Simulation summary

BiBr2Ca8SbTe4 in No. 21
functional: WC
remark: doubtful
effective mass of electrons: 0.28 m_0

ordered Ga0.375Al0.625P0.75As0.25 in No. 6, Va_P^{0} (site 1 of 6), 32 atoms per supercell, pure elements as reference
functional: r²SCAN
formation enthalpy: 4.51 eV

CRh3Sc in No. 221, Rh_Sc^{0}, 35 atoms per supercell, pure elements as reference
functional: HSE
remark: doubtful: it includes the strain energy of another functional's geometry
formation enthalpy: 4.70 eV

Ba3Ga2Zn4 in No. 12
functional: HSE
mean density of states in a window of roughly ±0.4 eV centred on E_F: 0.718 states/eV per atom